Computed values

crystal & space group & case & functional & result \\
\hline
ordered Ga$_{0.25}$Al$_{0.75}$N & P$\bar{4}$m2 & -1.2% equibiaxial strain in (110) & CHGNet 0.3.0 (machine-learned potential) & mean atomic volume 10.8 Å³ per atom \\
TiS$_{2}$ & - & two-dimensional structure & rSCAN & E$_{vac}$ − E$_{CBM}$ 5.83 eV \\